First-principles data

crystal	space group	system	functional	result
RhNb	-	(001) film, approx. thickness 11 Å, Ta instead of the outermost Nb	DFT-PBEsol	DOS within ~0.2 eV of EF 0.728 states/eV per atom
Sc8As4S3	C2/m, #12	-	DFT-HSE06	DOS within ~0.4 eV of EF 0.338 states/eV per atom